underdense amorphous InGaZnO$_{4}$ of density 5.24 g/cm³, In atom (bonded to 5 O at 2.02 to 2.35 Å), defect-free, quenched sample 5 by LAK on r2SCAN geometries (remark: such values missed their lab check, which had only other elements; a learned potential made the glass) → ¹¹⁵In quadrupolar coupling constant C_Q 229 MHz
amorphous In-Ga oxide (In:Ga = 1:2), In atom (bonded to 5 O; to 6 O without the defect; 3.56 Å from the defect) at an O vacancy holding two H (charge 0; as two H on metals; the missing O was bonded to 4 Ga; nearest metals Ga at 1.6 Å, Ga at 2.1 Å, Ga at 2.3 Å, Ga at 2.3 Å and Ga at 3.2 Å) by HSE06 on r2SCAN geometries (remark: such values missed their lab check, which had only other elements; a learned potential made the glass) → ¹¹⁵In quadrupolar coupling constant C_Q 214 MHz
a-InGaZnO (In:Ga:Zn = 1:3:2), In atom (bonded to 5 O at 2.05 to 2.18 Å), defect-free, quenched sample 2 by r2SCAN with semicore states (remark: such values missed their lab check, which had only other elements; a learned potential made the glass) → ¹¹⁵In quadrupolar coupling constant C_Q 201 MHz
a-InGaZnO (In:Ga:Zn = 1:1:4), In atom (bonded to 4 O; 3.45 Å from the defect) at an O vacancy (charge +2; the missing O was bonded to 1 In, 1 Ga and 1 Zn; nearest metals In at 2.3 Å, Zn at 2.5 Å, Ga at 2.7 Å, In at 3.4 Å and In at 3.5 Å) by LAK on r2SCAN geometries (remark: such values missed their lab check, which had only other elements; a learned potential made the glass) → ¹¹⁵In quadrupolar coupling constant C_Q 280 MHz
amorphous In-Zn oxide (In:Zn = 5:1), In atom (bonded to 5 O; 3.50 Å from the defect) at interstitial H (charge -1; as H on metal; nearest metals In at 1.9 Å, In at 2.0 Å, In at 2.2 Å, In at 3.2 Å and Zn at 3.3 Å) by LAK on r2SCAN geometries (remark: such values missed their lab check, which had only other elements; a learned potential made the glass; usually not the lowest form at this charge) → ¹¹⁵In quadrupolar coupling constant C_Q -317 MHz
amorphous In$_{2}$O$_{3}$ (a-In$_{2}$O$_{3}$), In atom (bonded to 5 O; 2.61 Å from the defect) at an O vacancy (charge +2; the missing O was bonded to 3 In; nearest metals In at 2.2 Å, In at 2.4 Å, In at 2.6 Å, In at 3.2 Å and In at 3.6 Å) by DFT (r2SCAN) (remark: such values missed their lab check, which had only other elements; a learned potential made the glass) → ¹¹⁵In quadrupolar coupling constant C_Q 359 MHz, quadrupolar asymmetry parameter η$_{Q}$ 0.11
amorphous In-Ga-Zn oxide (In:Ga:Zn = 1:1:2), In atom (neighbours O at 2.07, 2.08, 2.25 and 2.26 Å; H at 1.71 Å; nearest metal Zn at 2.96 Å; 1.71 Å from the defect) at an O vacancy holding two H (charge 0; as two H on metals; the missing O was bonded to 2 In and 2 Zn; nearest metals Zn at 2.1 Å, Zn at 2.2 Å, In at 2.2 Å, In at 2.5 Å and Zn at 3.5 Å) by HSE06 on r2SCAN geometries (remark: such values missed their lab check, which had only other elements; a learned potential made the glass; the sign means little, as η is near 1) → ¹¹⁵In quadrupolar coupling constant C_Q 291 MHz, quadrupolar asymmetry parameter η$_{Q}$ 0.97
a-InGaZnO (In:Ga:Zn = 1:2:1), In atom (bonded to 5 O; 2.65 Å from the defect) at interstitial H (charge -1; as a hydroxyl; nearest metals Zn at 2.3 Å, Zn at 2.4 Å, Ga at 2.5 Å, In at 2.7 Å and In at 3.0 Å) by LAK on r2SCAN geometries (remark: such values missed their lab check, which had only other elements; a learned potential made the glass; metals trap two of the electrons, and in HSE06 such forms are almost never as stable as charge +1; the sign means little, as η is near 1) → ¹¹⁵In quadrupolar coupling constant C_Q -113 MHz
a-InGaZnO (In:Ga:Zn = 3:1:2), In atom (bonded to 6 O; 2.79 Å from the defect) at an O vacancy holding one H (charge -1; as H on metal; the missing O was bonded to 3 In and 1 Zn; nearest metals In at 1.7 Å, In at 2.1 Å, In at 2.5 Å, In at 2.7 Å and Zn at 3.7 Å) by DFT (r2SCAN) (remark: such values missed their lab check, which had only other elements; a learned potential made the glass; it may ionize in a larger cell; metals trap two of the electrons, and in HSE06 such forms are almost never as stable as charge +1) → ¹¹⁵In quadrupolar coupling constant C_Q -175 MHz, quadrupolar asymmetry parameter η$_{Q}$ 0.53
a-InGaZnO (In:Ga:Zn = 2:1:1), In atom (bonded to 6 O; 2.96 Å from the defect) at interstitial H (charge +1; as a hydroxyl; nearest metals Ga at 2.3 Å, In at 2.4 Å, Ga at 2.5 Å, Ga at 2.8 Å and In at 3.0 Å) by DFT (r2SCAN) (remark: such values missed their lab check, which had only other elements; a learned potential made the glass) → ¹¹⁵In quadrupolar coupling constant C_Q -84 MHz, quadrupolar asymmetry parameter η$_{Q}$ 0.54
amorphous In-Ga-O with In:Ga = 2:1, In atom (bonded to 6 O at 2.05 to 2.44 Å), defect-free, quenched sample 2 by r2SCAN with semicore states (remark: such values missed their lab check, which had only other elements; a learned potential made the glass) → ¹¹⁵In quadrupolar coupling constant C_Q -240 MHz
amorphous In-Ga-O with In:Ga = 3:1, In atom (bonded to 6 O; 3.83 Å from the defect) at an O vacancy holding two H (charge 0; as two H on metals; the missing O was bonded to 2 In and 2 Ga; nearest metals Ga at 2.1 Å, In at 2.1 Å, Ga at 2.2 Å, In at 2.5 Å and Ga at 3.3 Å) by HSE06 on r2SCAN geometries (remark: such values missed their lab check, which had only other elements; a learned potential made the glass) → ¹¹⁵In quadrupolar coupling constant C_Q -46 MHz